IrPtSi2, (100) film, about 7 Å thick (on the ordered crystal's own axes), with Ni for the outermost Ir; optB88-vdW; DOS near EF (about ±0.2 eV) 0.431 states/eV per atom
rhombohedral Ca2HfZrS6 [R3]; DFT-PBEsol; computed band gap 1.52 eV